Simulation summary

Task: estimate the r2SCAN result for an In atom (neighbours O at 2.14, 2.15, 2.20, 2.33 and 2.41 Å; H at 1.77 Å; nearest metal Zn at 3.06 Å; 1.77 Å from the defect) at interstitial H (charge -1; as H on metal; nearest metals In at 1.8 Å, In at 1.9 Å, In at 3.0 Å, In at 3.5 Å and Zn at 3.6 Å) in amorphous oxide of In and Zn in the atomic ratio 5:1 (remark: not checked against measurements; a learned potential made the glass; usually not the lowest form at this charge; without the cell's charged background, about 0.2 eV higher per unit of positive charge; with the core hole its sign may differ).
Answer: initial-state In 1s core-level binding energy shift relative to the In average in the defect-free film 0.36 eV and change in the atom's initial-state In 1s binding energy on introducing the defect -0.17 eV